DFT results

Calculations on V4GaAlN2 in P-6m2 with hybrid DFT (HSE06) yield an average volume per atom of 11.4 Å³ per atom.
With DFT-PBEsol, we obtain for rhombohedral ordered AlAs0.4P0.6 in #160 (-0.75% equibiaxial strain in (0001)) an average volume per atom of 21.2 Å³ per atom.
Calculations on Rb3AuI2 in Immm with DFT (r2SCAN) yield an average volume per atom of 48.1 Å³ per atom.
With vdW-DF3-opt1, we obtain for Cu2AlBSe4 in I-4 (-3% uniaxial strain along [001]) an average volume per atom of 18.9 Å³ per atom.